TaV3Pt4 in I4/mmm / HSE06 hybrid DFT / bulk modulus 270 GPa
Hf2V4CN5 in P3m1 / PET-MAD-S 1.6 (machine-learned potential) / bulk modulus 271 GPa
Mo2ReS5Te in Cm / rVV10 / bulk modulus 47 GPa
KTlS in P3m1 / MACE-MPA-0 (machine-learned potential) / bulk modulus 16 GPa
BeAg2SiS4 in I-42m / BEEF-vdW / bulk modulus 63 GPa
TaGaF6 in Fm-3m / SevenNet-l3i5 (machine-learned potential) / bulk modulus 34 GPa
ordered InSe0.5S0.5 in R3m / DFT (PBEsol) / bulk modulus 44 GPa
TaV2W3C3 in P3m1 / DFT (PBEsol) / bulk modulus 287 GPa